{"compound": "ferromagnetic Ni(100) with subsurface interstitial S", "system": "1.8 S atoms/nm², most stable site 2.15 to 4.3 Å deep", "method": "rev-vdW-DF2", "remark": "a host atom moved far off its site", "lowest of the three S normal-mode frequencies in a rigid host [cm⁻¹]": 272, "intermediate frequency among the three frozen-host vibrational modes of the sulfur atom [cm⁻¹]": 278, "frequency ν of the stiffest of the three localized S modes with the host held fixed [cm⁻¹]": 402}
{"compound": "single S atom inserted into amorphous TiN", "system": "in one cell, at the most stable site, with nearby atoms Ti 2.39, Ti 2.50, Ti 2.53, Ti 2.55, Ti 2.62, Ti 2.71 Å away", "method": "r²SCAN", "remark": "a most stable site has a host atom moved to another place, and a lower one may have been missed; a learned potential made the glass", "lowest of the three normal-mode frequencies of sulfur in a rigid host [cm⁻¹]": 238, "partial-Hessian vibrational frequency (only the S atom displaced, middle of three modes) [cm⁻¹]": 299, "frequency of the highest of three localized S vibrations with the host held fixed [cm⁻¹]": 343}